Simulation summary

Calculations on the (110) surface of CaY2Au2CuIn3 (Amm2) (7.1 Å film) with HISS yield an E_vac − EF of 3.3 eV.